Ni2PdZn4 (I4/mmm)
functional: DFT (r2SCAN)
hyperbolic bandwidth: 0.00 eV
average interband ε₂ between 800 and 2500 nm: 49

EuSbO2Br (Cmcm)
functional: DFT (r2SCAN)
absolute value of eQV_zz/h at the antimony nucleus: 372 MHz
highest pure quadrupole resonance frequency of antimony: 111 MHz
principal EFG component V_zz at the O site: 6.01 ×10²¹ V/m²
(V_xx − V_yy)/V_zz at the O site: 0.76
absolute value of eQV_zz/h at the oxygen nucleus: 3.72 MHz
highest pure quadrupole resonance frequency of oxygen: 1.02 MHz

As1 Cs1 F6 Rb2 (P2_1/c)
functional: DFT (r2SCAN)
E_g (r2SCAN, no SOC): 4.94 eV

Au1 Ca1 Se3 Y1 (P2_1/m)
functional: DFT (r2SCAN)
imaginary part of the interband dielectric function at 3 eV: 7.1
imaginary part of the interband dielectric function at 5 eV: 7.3

Ag1 Bi1 Se3 Sn1 (P2_1/m)
functional: r²SCAN+rVV10 shifted to the HSE06 gap
RI (long-wavelength limit): 4.02
high-frequency dielectric constant: 16.1
RI at 589 nm: 5.64
optical birefringence (λ → ∞): 0.639
Δn at 589 nm: 1.744
photon energy at which the direct absorption coefficient reaches 1 μm⁻¹: 1.40 eV

Ca2 I6 Sn1 (P-31m)
functional: r²SCAN + SOC
spin-splitting energy ΔE (VB): 0.00 meV
valence-band spin-splitting coefficient α: 0.00 eV Å
conduction-band split-off energy: 0.33 eV
conduction-band spin splitting: 0.00 meV
CB spin-splitting coefficient α: 0.00 eV Å

Ir5 Mn1 (Cmmm)
functional: DFT (r2SCAN)
local magnetic moment on Mn: 3.40 Bohr magnetons

Au5 Ca4 Si3 (Cm)
functional: DFT (r2SCAN)
avg. Bader charge (Ca): 1.42 e
avg. Bader charge (Au): -1.09 e
avg. Bader charge (Si): -0.09 e

Ca1 O3 Zr1 (Cmcm)
functional: r²SCAN + SOC
r2SCAN+SOC band gap: 4.16 eV

Ag1 Ba1 Ge3 Sr1 (Fmmm)
functional: DFT (r2SCAN)
Re(ε) at 633 nm: 8.9
imaginary permittivity ε″ at 633 nm: 19

Mo4 Ta4 W5 (C2/m)
functional: DFT (r2SCAN)
cell volume per atom: 16.4 Å³/atom

SrAgFe2Cl8 (C2/m)
functional: r²SCAN+U+rVV10
magnetic moment: 0.00 μB per atom